Calculated properties

MoSSe in P-6m2, #187, (0001)-plane biaxial strain: +1% | GFN1-xTB (tight binding) (remark: doubtful: it relaxed to a cell whose proportions differ from the given one's by over 8%) | E(ε) − E(0): 1.992 meV/atom | half-trace of the in-plane stress tensor (compression negative): 1.650 GPa
hexagonal LiI, (0001)-plane biaxial strain: -2.25% | DFT-PBE | harmonic mean of the directional hole effective masses: 0.904 mₑ